Computed values

Ag2Al3 (space group R-3m), (0001) surface, 10.8 Å film; DFT (PBEsol); density of states within about 0.2 eV of the Fermi energy: 0.421 states/eV per atom
Co3Al4 (space group R3m, no. 160), (11-20) surface plane, 4.1 Å thick film; r2SCAN meta-GGA; density of states within about 0.2 eV of the Fermi energy: 0.505 states/eV per atom; spin polarization around the Fermi energy: -15.43 %; highest spin moment of any atom: 1.958 μ_B
NiAu2 (space group C2/m, no. 12); HSE06 hybrid DFT; density of states within about 0.2 eV of the Fermi energy: 0.257 states/eV per atom; spin polarization around the Fermi energy: -14.14 %; highest spin moment of any atom: 0.960 μ_B
Sn4SbP2 (space group R-3m, no. 166), (10-11) surface plane, 10.5 Å thick film; HSE06 hybrid DFT; density of states within about 0.2 eV of the Fermi energy: 0.336 states/eV per atom
AuCu2Zn, (110) surface slab, ~9 Å thick ({101} of the parent tetragonal lattice), outermost Au replaced by Cd; HSE06 hybrid DFT; density of states within about 0.2 eV of the Fermi energy: 0.236 states/eV per atom
TiAuZn2 (space group Fm-3m); SG4; density of states within about 0.2 eV of the Fermi energy: 0.781 states/eV per atom; mean magnitude of the group velocity on the Fermi surface: 2.635 10⁵ m/s
PdAu3Sn6 (space group P3m1, no. 156); DFT (PBEsol); density of states within about 0.2 eV of the Fermi energy: 0.422 states/eV per atom; Voigt–Reuss–Hill shear modulus: 19.46 GPa; aggregate Young's modulus Y (VRH): 54.27 GPa; elastic modulus C11: 110.2 GPa; elastic modulus C12: 77.38 GPa; elastic modulus C13: 68.95 GPa
Cu2P (space group Fm-3m), (111) surface, 6.2 Å film; DFT-LDA; density of states within about 0.2 eV of the Fermi energy: 0.827 states/eV per atom